AlTa₂C (P6₃/mmc, hexagonal), Na_Ta by PBEsol on r2SCAN geometries (remark: not checked against measurements) => heat of solution of sodium (references: bulk Na and bulk Ta) 3.27 eV
NiSi₂ (Fm3̄m, cubic), Li_Si by PBEsol on r2SCAN geometries (remark: not checked against measurements; may not be converged with the cell's size) => heat of solution of lithium (references: bulk Li and bulk Si) -0.76 eV
interstitial Pt in amorphous Al₂O₃, q = +2, E_F = E_g/2 above the VBM, average of the lowest-energy sites of all cells by HSE06 on r2SCAN geometries (remark: not checked against measurements; a learned potential made the glass) => solution energy (atomic Pt reference) -1.73 eV
one excess Pt atom in hydrogenated a-SiCN at 39 at.% H, q = +3, E_F = E_g/2 above the VBM, average of the lowest-energy sites of all cells by r2SCAN+rVV10 on r2SCAN geometries (remark: not checked against measurements; the glass is a bond-switching model; charge or spin leaves the guest in some cells; the glass settled further in some cells) => solution energy with bulk platinum as the reference state 6.91 eV, solution energy (atomic Pt reference) 0.80 eV
NbSi₂ (P6₂22, hexagonal), Mo_Nb, rich limits from the elemental reference phases or the onset of spontaneous vacancy formation, neglecting secondary compound phases by r2SCAN (remark: not checked against measurements) => solution energy of Mo under Nb-rich conditions, relative to bulk Mo 0.42 eV, solution energy of Mo under Si-rich conditions, relative to bulk Mo -1.19 eV
interstitial Ni in amorphous As₂Se₃, q = +2, E_F = E_g/2 above the VBM, average of the lowest-energy sites of all cells by PBEsol on r2SCAN geometries (remark: not checked against measurements; a learned potential made the glass; the guest binds to a flaw of the glass in some cells) => solution energy with bulk nickel as the reference state 0.64 eV, solution energy (atomic Ni reference) -4.82 eV
Al₂Cu (I4/mcm, tetragonal), Ca_Al, rich limits from the elemental reference phases or the onset of spontaneous vacancy formation, neglecting secondary compound phases by RPBE on r2SCAN geometries (remark: not checked against measurements) => solution energy of Ca under Cu-rich conditions, relative to bulk Ca -0.02 eV, solution energy of Ca under Al-rich conditions, relative to bulk Ca 0.21 eV
glassy MgSiO₃, one H2O molecule, energetically preferred site in one glass model, centered 1.61 Å from the nearest atom of the unperturbed network, closest approach H–O at 1.29 Å by rev-vdW-DF2 on r2SCAN+rVV10 geometries (remark: not checked against measurements; a learned potential made the glass; bonds of the glass change; for the intact gas, which may also react with the glass) => E_sol (vs. free gas, < 0 if bound) -1.18 eV
TiC (Fm3̄m, cubic), Pdᵢ by optB86b-vdW on r2SCAN geometries (remark: not checked against measurements; it pushes an atom of C off its site) => E_sol(Pd) vs. bulk Pd 6.51 eV
TiSi (Pnma), interstitial Pt by PBEsol on r2SCAN geometries (remark: not checked against measurements; it pushes an atom of Si off its site) => E_sol(Pt) vs. bulk Pt 2.92 eV
Nb₄N₃ (I4/mmm, tetragonal), Bi_Nb, lowest-energy inequivalent site, rich limits bounded by the elemental phases or spontaneous vacancy formation, competing compounds not considered by PBEsol on r2SCAN geometries (remark: not checked against measurements) => solution energy of Bi under Nb-rich conditions, relative to bulk Bi 5.87 eV, solution energy of Bi under N-rich conditions, relative to bulk Bi 3.84 eV
glassy GeS₂, one CO molecule, energetically preferred site in one glass model, centered 3.73 Å from the nearest atom of the unperturbed network, closest approach O–S at 3.42 Å by PBE0-D3(BJ) on r2SCAN+rVV10 geometries (remark: not checked against measurements; a learned potential made the glass) => E_sol (vs. free gas, < 0 if bound) -0.31 eV